Calculated properties

(Mg, Mo):ZrO2, antipolar orthorhombic Pbca, Mg/(all cations) = 6.25%, Mo/(all cations) = 6.25%, 0 GPa, Zr28Mg2Mo2O64 quasirandom supercell, single configuration by LDA (remark: not checked against measurements) → ΔE vs. Pca2_1 -6.7 meV per formula unit
P21/c monoclinic phase of Hf0.5Zr0.5O2 with Ba dopants on 6.25% of cation sites and Ta co-dopants on 12.5%, 0 GPa, Hf13Zr13Ta4Ba2O64 quasirandom supercell, single configuration by PBEsol (remark: not checked against measurements; the monoclinic phase is strongly distorted) → ΔE vs. Pca2_1 -59.9 meV per formula unit
ZrO2:Ho (6.25 cat%) in the monoclinic P21/c phase with compensating V_O on 1.56% of sites, 0 GPa, Zr30Ho2O63 quasirandom supercell, single configuration by PBEsol (remark: not checked against measurements) → ΔE vs. Pca2_1 -44.2 meV per formula unit
(Mg, Ta):ZrO2, antipolar orthorhombic Pbca, Mg/(all cations) = 6.25%, Ta/(all cations) = 12.5%, 0 GPa, Zr26Ta4Mg2O64 quasirandom supercell, single configuration by LDA (remark: not checked against measurements) → ΔE vs. Pca2_1 -8.4 meV per formula unit